Computed values

molybdenum platinum carbide (Mo<sub>2</sub>PtC) (P-3m1), (10-10) face, t<sub>film</sub> = 7.5 Å / LDA / E<sub>vac</sub> − E<sub>F</sub>: 4.6 eV
lanthanum yttrium antimonide (LaY<sub>5</sub>Sb<sub>6</sub>) (C2/m), (010) face, t<sub>film</sub> = 13.1 Å / r2SCAN / E<sub>vac</sub> − E<sub>F</sub>: 4.0 eV
intermetallic ZrPdIn<sub>2</sub> (P4/mmm), (110) face, t<sub>film</sub> = 9.1 Å / r2SCAN+D3(BJ) / E<sub>vac</sub> − E<sub>F</sub>: 4.2 eV
calcium zinc silicide (Ca<sub>3</sub>Zn<sub>2</sub>Si<sub>4</sub>) (C2/m), (001) face, t<sub>film</sub> = 16.2 Å / PBEsol / E<sub>vac</sub> − E<sub>F</sub>: 4.1 eV
zirconium tungsten carbide (Zr<sub>2</sub>W<sub>2</sub>C<sub>3</sub>) (R-3m), (11-20) face, t<sub>film</sub> = 4.7 Å / r2SCAN / E<sub>vac</sub> − E<sub>F</sub>: 3.5 eV
Ba8CuGa2 (C2/m), (001) surface, 15.0 Å film / r2SCAN / E<sub>vac</sub> − E<sub>F</sub>: 2.2 eV
Ti3VCN3 (R3m), (11-20) surface, 5.9 Å film / r2SCAN+D3(BJ) / E<sub>vac</sub> − E<sub>F</sub>: 3.5 eV
yttrium palladium arsenide (Y<sub>2</sub>PdAs<sub>2</sub>) (P6<sub>3</sub>mc), (10-10) face, t<sub>film</sub> = 7.4 Å / HSE06 / E<sub>vac</sub> − E<sub>F</sub>: 3.6 eV
Ag<sub>2</sub>AsS<sub>3</sub> (Imm2), (010) face, t<sub>film</sub> = 5.7 Å / r2SCAN / E<sub>vac</sub> − E<sub>F</sub>: 5.5 eV
intermetallic Sc<sub>4</sub>Pd<sub>2</sub>Ag, (0001) thin film, ≈15-Å-thick layer with the outermost Sc substituted by Lu, indices in the ordered crystal's lattice basis / optB88-vdW / E<sub>vac</sub> − E<sub>F</sub>: 2.5 eV
lanthanum cobalt telluride (La<sub>4</sub>CoTe<sub>2</sub>) (I4/mmm), (100) face, t<sub>film</sub> = 7.3 Å / r2SCAN / E<sub>vac</sub> − E<sub>F</sub>: 2.6 eV
scandium titanium phosphide (ScTiP) (P4/nmm), (001) face, t<sub>film</sub> = 14.1 Å / HSE06 / E<sub>vac</sub> − E<sub>F</sub>: 2.4 eV